Calculated properties

Calculations on an O atom (bonded to 1 In, 1 Ga and 1 Zn; 2.53 Å from the defect) at interstitial H (charge -1; as a hydroxyl; nearest metals Ga at 2.4 Å, Ga at 2.4 Å, Zn at 2.6 Å, Zn at 3.1 Å and Zn at 3.1 Å) in amorphous InGaZnO$_4$ with HSE06 on r2SCAN geometries (remark: such values missed their lab check; a learned potential made the glass; metals trap two of the electrons, and in HSE06 such forms are almost never as stable as charge +1; includes a lasting rearrangement of the glass) yield an electric quadrupole coupling constant C_Q of the O-17 nucleus of 5.29 MHz.
With r2SCAN+rVV10//rev-vdW-DF2, we obtain for scission of surface-bound Hf(NH$_2$)Cl$_3$ into surface-bound HfCl$_3$ and NH$_2$ on the Hf/N termination of HfN(100) (remark: this method puts whole depositions too far uphill; the program warned about an electronic state) a ΔE$_{rxn}$ (species adsorbed separately) of 1.31 eV.
Calculations on an O atom (bonded to 1 In, 1 Ga and 1 Zn at 1.80 to 2.11 Å) in amorphous multicomponent oxide with In, Ga and Zn cations in a mole ratio of 1:3:2 (non-defective cell, melt-quench realization 4) with LAK on r2SCAN geometries (remark: such values missed their lab check; a learned potential made the glass) yield an electric quadrupole coupling constant C_Q of the O-17 nucleus of 4.81 MHz.
Calculations on the gas-phase dissociative electron attachment e⁻ + AlMe2(iPr) → AlMe(iPr)⁻ + CH3 with B2GP-PLYP-D3(BJ)//ωB97X-D3(BJ) (remark: not checked against measurements) yield a thermochemical threshold at 0 K of 2.55 eV.
With r2SCAN, we obtain for a Zn atom (neighbours O at 1.90, 1.95, 2.11 and 2.36 Å; H at 1.62 Å; nearest metal Zn at 2.83 Å; 1.62 Å from the defect) at interstitial H (charge 0; as H on metal; nearest metals Zn at 1.6 Å, Zn at 1.7 Å, Ga at 2.6 Å, Zn at 2.7 Å and Zn at 2.9 Å) in a-Ga-Zn-O (cation ratio Ga:Zn = 1:2) (remark: a learned potential made the glass; the structure isn't a minimum in HSE06; this form is never the stable one in HSE06) a s-orbital spin population in the atom's PAW sphere of 0.006 electrons, an α minus β p-electron population in the atom's PAW sphere of 0.010 electrons and a d-orbital spin population in the atom's PAW sphere of 0.049 electrons.
With r2SCAN+rVV10, we obtain for P42/nmc tetragonal HfO$_2$ containing 25% zirconium on the metal sites (unstressed, disorder represented by a single Hf$_{24}$Zr$_8$O$_{64}$ quasirandom cell) an average AIM (Bader) charge of Zr of 2.70 e, an average AIM (Bader) charge of Hf of 2.74 e and an average AIM (Bader) charge of O of -1.36 e.
With rev-vdW-DF2, we obtain for the band of the C-H stretch of CH bonded to two C and Hf (5 modes per cell) at the reacting site after the step O-Hf(C5H5)(NMe2)2* → O-HfH(C5H5)(NMe2)* + MeN=CH2 (earlier: HfCp(NMe2)3 binds at O-H and loses NMe2 as HNMe2) on (101) surface of α-cristobalite SiO$_2$ with 4.9 Q³ silanols/nm² (lateral cell size 1.6 nm²) (remark: such values missed their lab check in r2SCAN+rVV10; the product may have lower forms) an intensity-weighted band center in the harmonic approximation of 3154 cm⁻¹.
Calculations on the gas-phase reaction Zn(nPr)Cl → ZnHCl + propene with ωB97M(2)//PBE0-D3(BJ) (remark: not checked against measurements) yield a 298 K reaction enthalpy of 101.7 kJ mol⁻¹.
With ωB97X-D3(BJ), we obtain for gaseous GaMe2(SiMe3)⁻ (doublet, anion of: dimethyl(trimethylsilyl)gallium) a zero-point vibrational energy (ZPVE) of 4.929 eV.
With r2SCAN with half a core hole, we obtain for an O atom (neighbours Zn at 2.00 Å (which has 4 O), In at 2.09 Å (5 O), In at 2.20 Å (5 O), In at 2.45 Å (6 O); 2.23 Å from the defect) at an O vacancy (charge +2; the missing O was bonded to 2 In, 1 Ga and 1 Zn; nearest metals Zn at 2.0 Å, In at 2.3 Å, In at 2.4 Å, Ga at 2.5 Å and Ga at 2.7 Å) in amorphous multicomponent oxide with In, Ga and Zn cations in a mole ratio of 4:2:3 (spectral broadening 1 eV, measured ZnO peak used as the energy calibration standard) (remark: such values missed their lab check; a learned potential made the glass) an O K-edge XANES onset energy at σ = 0.25 Mb of 531.15 eV, an absorption-weighted mean photon energy ⟨E⟩ at the O K edge from 528 to 548 eV of 538.21 eV, an oxygen K-edge absorption peak energy (1st of 3 peaks) of 533.7 eV, an energy position of oxygen K-edge XANES peak 2 of 3 of 538.5 eV and an energy of the 3rd of 3 peaks in the O K-edge XAS spectrum of 545.1 eV.
With harmonic transition-state theory on rev-vdW-DF2, we obtain for CH$_3$CH* dissociation to CH$_3$C* + H* at the (211) surface of iridium (remark: this method missed its lab check on barriers) a base-10 logarithm of the forward reaction rate constant in s⁻¹ at 200 °C of 10.5, a base-10 logarithm of the forward reaction rate constant in s⁻¹ at 300 °C of 11.0, a base-10 logarithm of the forward reaction rate constant in s⁻¹ at 400 °C of 11.3 and a 300 °C reverse rate constant per site at unit coverages, log10(k/s⁻¹) of 5.4.
Calculations on thermal ALD of Ru on Ru(0001) from [RuCl2(CO)3]2, then NH3, then H2 (doses: 10 Pa for 2 s then 100 Pa for 10 s then 100 Pa for 10 s, with 5 s purges) with a mean-field microkinetic model on RPBE//rev-vdW-DF2 (worse than guessing on published processes) (remark: this model missed its lab check; the model has no sink for the precursor's carbon, so any that stays limits growth; unlimited, CVD-like growth from an endless supply of gas) yield a net growth per cycle (GPC) of Ru at 400 °C of 5.3 atoms/nm².
Calculations on the clean (10$\bar{1}$0) surface of AlN following HCl adsorption to a coverage of 6.5 molecules/nm² (lateral cell area of 0.93 nm²) with r2SCAN+rVV10 yield an avg. Bader partial charge prior to modification, surface Al binding 1 added Cl of 2.43 e, an avg. Bader partial charge, surface Al carrying 1 added Cl, after modification of 2.50 e, a mean Al–N back-bond length before modification, for back bonds that stay intact, surface Al bonded to 1 of the added Cl of 1.810 Å and an average length of the unbroken Al–N back bonds after surface modification, for surface Al atoms with 1 added Cl attached of 1.891 Å.
Calculations on SiF* → F* + Si* on the Si-terminated (111) surface of CoSi$_2$ with rev-vdW-DF2 (remark: this method missed its lab check; the saddle has no imaginary mode on a rigid slab) yield a forward barrier E$_a$,fwd, referenced to the adsorbed reactant of 0.91 eV.
With r2SCAN, we obtain for near-interface regular oxygen atom, a-Al$_2$O$_3$ on a-InGaZn$_4$O$_7$ (2.1 Å into the amorphous Al2O3 from interface 2, total charge +1, reaction: O-H → H on another O, sought towards the channel's middle) (remark: one path at one site in one model; the products have a lower arrangement; not checked against measurements) a reverse barrier of 0.75 eV and a reaction energy, ΔE of -0.60 eV.
Calculations on WS$_2$ (4 layers, stacking order AbA CaC BcB CbC) (stacking listed bottom to top, anions in uppercase) with r2SCAN+rVV10 (remark: not checked against measurements) yield a valence band edge E$_v$ at the zone centre relative to the vacuum above the top surface of -5.309 eV, a layer 1 character of the valence-band maximum (bottom layer = 1) of 18 %, a layer 2 character of the valence-band maximum (bottom layer = 1) of 47 %, a layer 3 character of the valence-band maximum (bottom layer = 1) of 29 %, a layer 4 character of the valence-band maximum (bottom layer = 1) of 6 % and a CBM energy at 0.53 of the distance from Γ to K, referenced to the top-surface vacuum level of -4.029 eV.
Calculations on the etch reaction 1/2 In2O3(s) + 3 Hhfac(g) → In(hfac)3(g) + 1.5 H2O(g) of bulk In2O3 (Ia-3) with rev-vdW-DF2//r2SCAN+rVV10 (remark: only r2SCAN+rVV10 has a lab check's verdict) yield an overall reaction energy per removed atom of -0.16 eV.
With transition-state theory on optB88-vdW//r2SCAN+rVV10, we obtain for bis(ethylbenzene)molybdenum adsorbed on a full inhibitor layer of 3-hexyne (bound by hexyne → C6H9* + ½ H2; 3.3 per nm²), less one molecule per cell, on pristine Mo(110) (lateral cell area: 1.54 nm²) (remark: not checked against measurements; a structure isn't fully relaxed; with estimated vibrations) an Arrhenius activation energy of molecular desorption at 250 °C of 0.94 eV, a log10 k$_{des}$ (k$_{des}$ in s⁻¹) for desorption of the intact molecule at 150 °C of 7.2, a log10 k$_{des}$ (k$_{des}$ in s⁻¹) for desorption of the intact molecule at 250 °C of 9.4 and a log10 k$_{des}$ (k$_{des}$ in s⁻¹) for desorption of the intact molecule at 350 °C of 10.8.
Calculations on the reaction CH3CH2OH* → CH3CHOH* + H* on Rh(111) precovered with 6.0 Cl per nm² (1.01 nm² cell) with harmonic transition-state theory on optB88-vdW//rev-vdW-DF2 (remark: the same calculation in rev-vdW-DF2 missed its lab check on clean surfaces' barriers) yield a base-10 logarithm of the forward reaction rate constant in s⁻¹ at 200 °C of 4.2, a base-10 logarithm of the forward reaction rate constant in s⁻¹ at 300 °C of 5.5, a base-10 logarithm of the forward reaction rate constant in s⁻¹ at 400 °C of 6.5 and a 300 °C reverse rate constant per site at unit coverages, log10(k/s⁻¹) of 8.8.
With r2SCAN, we obtain for an O atom (bonded to 3 In and 1 Zn; 3.97 Å from the defect) at interstitial H (charge -1; as H on metal; nearest metals Zn at 1.7 Å, In at 1.9 Å, In at 2.9 Å, Zn at 3.1 Å and In at 3.5 Å) in amorphous multicomponent oxide with In, Ga and Zn cations in a mole ratio of 5:1:3 (remark: such values missed their lab check; a learned potential made the glass; usually not the lowest form at this charge; includes a lasting rearrangement of the glass) an electric quadrupole coupling constant C_Q of the O-17 nucleus of 2.75 MHz and a quadrupolar asymmetry parameter η$_Q$ of 0.33.
Calculations on interfacial Al in the Rh(111)/Si$_3$N$_4$(0001) coincidence interface (beta polymorph of Si$_3$N$_4$) (one solute per 1.56 nm² of interface, lattice-matched at 25:3 surface cells with a 30° twist, mismatch strain of 2% and 2% taken up by Si$_3$N$_4$) with PBEsol (remark: the same calculation in r2SCAN missed its lab check; an idealized interface, with no sites tried inside the Si3N4) yield a solute-induced change in the work of separation per solute atom in the Rice-Wang model, solute on the Rh side after fracture (negative = embrittling) of 0.09 eV.
Calculations on Ca-Ti codoped zincblende GaN with 8.33% and 8.33% of the cations replaced, respectively (unstressed, disorder represented by a single Ga$_{40}$Ca$_4$Ti$_4$N$_{48}$ quasirandom cell) with HSE06 on r2SCAN+rVV10 geometries (remark: not checked against measurements) yield an energy referenced to the wurtzite polymorph of 18.1 meV per formula unit.
With HSE06-D3(BJ)//r2SCAN+rVV10, we obtain for the reaction O-H* + Hf(NMe2)4 → O-Hf(NMe2)3* + HNMe2 (Hf(NMe2)4 = tetrakis(dimethylamido)hafnium) at a full inhibitor layer of butanethiol (bound by BuSH + OH* → C4H9S* + H2O; 2.7 per nm²), less one molecule per cell, on amorphous TiO$_2$ with 4.1 OH per 100 Å² of surface (lateral cell area: 1.46 nm²) (remark: not checked against measurements; from a constrained structure, not a true saddle; one patch of a glass that a learned potential made; the true top may be higher) a transition-state level, with the zero of energy at the separated reactants of -1.51 eV, an activation barrier from the adsorbed state of 0.49 eV and a change in transition-state energy on inhibition, inhibited minus uninhibited, most favourable site on each surface of 0.81 eV.
With harmonic transition-state theory on RPBE//rev-vdW-DF2, we obtain for CH$_3$OH* dissociation to CH$_2$OH* + H* on the NiSi(111) surface exposing both Ni and Si a base-10 logarithm of the forward reaction rate constant in s⁻¹ at 200 °C of -1.7, a base-10 logarithm of the forward reaction rate constant in s⁻¹ at 300 °C of 0.9, a base-10 logarithm of the forward reaction rate constant in s⁻¹ at 400 °C of 2.7, a 300 °C reverse rate constant per site at unit coverages, log10(k/s⁻¹) of -2.2 and a log10 of the reactive sticking probability at 300 °C of -13.9.